DFT results

| Compound | Symmetry | System | Theory | Remark | Result |
|---|---|---|---|---|---|
| monoclinic IrCoSb2Te2 | P2_1 | - | SevenNet-0 (machine-learned potential) | - | incompressibility 110 GPa |
| monoclinic ordered Ba0.75Ca0.25AgSn | C2 | - | r²SCAN | - | average distance from Ba to its 12 nearest neighbors 3.561 Å; average distance from Ca to its 12 nearest neighbors 3.483 Å |
| cubic ordered VCoSi0.25Ge0.75 | P-43m | at a pressure of 16 GPa | r²SCAN | without LO-TO splitting | ω_max(Γ) 433 cm-1 |
| cubic AuCo4Lu | F-43m | - | vdW-DF | - | spin polarisation of the electronic states near the Fermi level -82.63 %; largest local spin magnetic moment μ_spin 1.454 μB |
| hexagonal CoRh2Mo3 | P-6m2 | at a pressure of 8 GPa | r²SCAN | - | net spin moment 0.14 μB/atom |
| tetragonal Al6Cu2PtRu3 | I4mm | - | TM | - | volume 13.2 Å³ per atom |
| tetragonal ScLi2BO4 | I-4 | - | r²SCAN | - | E_form -2.75 eV per atom |
| rhombohedral Ru3WC4 | R3m | - | PBEsol+DMFT | - | maximum long-time d-shell magnetic moment in the paramagnetic phase 0.000 μB; largest instantaneous d-shell moment m_inst 1.524 μB; quasiparticle mass enhancement 1.087 |